Calculated properties

Compound & Symmetry & System & Method & Remark & Result \\
\hline
PtS$_2$Se$_2$Sn & P3m1, trigonal & Sb$_{S}$ defect (site 2 of 2), site fraction 1/8 & PET-OMat-S (machine-learned potential) & doubtful: it includes the strain energy of another functional's geometry & substitution energy 1.41 eV \\
ordered PbZr$_{0.5}$Ti$_{0.5}$O$_3$ & Amm2, orthorhombic & (010) face, t$_{film}$ = 12.0 Å & DFT (LDA) & - & ionization energy 5.67 eV \\
tetragonal WSi2 & I4/mmm & Ga substituting for Si, 10% Ga & DFT-PBEsol & - & lattice constant a 3.207 Å; lattice constant c 7.895 Å; mean distance from the doped site to its 10 nearest neighbours 2.644 Å; change in volume per atom 1.128 % \\
P-gold(I) bromide & - & sheet, 1-layer slab & DFT-HSE06 & - & ionization energy 6.08 eV \\
GaAlAs2 & C2 & (100) surface, 20.3 Å film & DFT-PBE & - & mean distance to the nearest neighbour 2.478 Å; distance between the film's outermost nuclei 18.81 Å; shortest distance between two atoms 2.447 Å \\
BiSb3Se2Te4 & - & sheet & TPSS & - & ionization energy 5.13 eV \\
CHf$_2$N & R-3m, rhombohedral & (11-20) face, t$_{film}$ = 9.7 Å & DFT-r2SCAN & - & work function 3.26 eV \\
ordered Ge$_{0.25}$Si$_{0.75}$ & P3m1, trigonal & - & DFT-HSE06 & - & computed widest gap near the Fermi level 1.117 eV; computed gap between filled and empty levels 1.117 eV \\